r²SCAN predicts that the (10-10) surface of intermetallic MnCuGa (P-62m, no. 189) (slab thickness = 20.1 Å) has a calculated band gap E_g of 0.0 eV.
HSE06 predicts that intermetallic TiVAl2 (P4/mmm, no. 123) has a calculated band gap E_g of 0.0 eV.
HSEsol+SOC predicts that the (11-20) surface of intermetallic WMoCr (P3m1, no. 156) (slab thickness = 4.3 Å) has a calculated band gap E_g of 0.0 eV.
HSE06 gives MgCu3O4 (Cmmm) (remark: doubtful) a calculated band gap E_g of 0.7 eV.